Simulation summary

r2SCAN run on Y(SeO3)F in P21/c finished: nearest-neighbour Se–O distance = 1.68 Å, nearest-neighbour Y–F distance = 2.20 Å